Simulation summary

formula	symmetry	system	method	remark	result
ZrGeO4	I4_1/a	-1% biaxial strain in the (001) plane	GLLB-SC	doubtful	hole mass (harmonic mean over directions) 1.518 m_e
CaZn2O3	P3m1	-	AM05	-	calculated band gap 1.22 eV